First-principles data

Compound; Space group; experimental value; Functional; low-frequency dielectric constant
VGaO4; P2/c; -; HSEsol; 6.6
Ni2SrBa6O9; I4mm; -; r2SCAN+U, with PBEsol+U's ε∞; 37.6
Mo3WBi12Te2O36; P1; -; r2SCAN; 46.4
LaCa3Sb3; P2_13; -; HSEsol; 22.6
PbRbF3; R3c; -; r2SCAN; 11.7
Ge2O3; R-3c; -; HSE06; 7.5
TaFeBiNaO6; R3; -; r2SCAN+U, with HSE06's ε∞; 55.0
15R-ZnS; -; ZnS (phase not stated): static permittivity = 8.7 (polycrystal, 298 K, DC); r2SCANh; 8.2
LuNaF4; P3; -; r2SCAN; 8.9
MnSi3P5; P1; -; r2SCAN; 21.9
Al5Ga5Sb8As2; P2; -; r2SCANh; 12.6
ordered W0.5Mo0.5S4; Amm2; -; r2SCAN+rVV10; 8.3
NdAsSe; Amm2; -; r2SCAN+rVV10; 19.9
Be2SrSi2O7; Pmn2_1; -; r2SCAN; 10.6
Ti2ScNaO6; P2_1/m; -; PBE0; 16.2
AlN; I-43d; AlN (P63mc): static permittivity = 9.1 (zero frequency); r2SCAN; 11.6
YCsO2; P6_3/mmc; -; r2SCAN0; 14.6
BeCa2SiF2; P6_3/mmc; -; r2SCAN; 12.4
VFeO4; Cmcm; -; r2SCAN+U, with HSE06's ε∞; 14.5
CuLa2SbS5; Pnma; -; r2SCAN+rVV10; 42.8
V5MnO12; C2; -; r2SCAN+U, with HSE06's ε∞; 140.1
Nb9TaSc10O40; P2; -; r2SCAN; 24.8
Mo3V2O14; Pmn2_1; -; r2SCAN+U; 46.6
SnAl2ZnN4; I-42m; -; r2SCAN; 9.5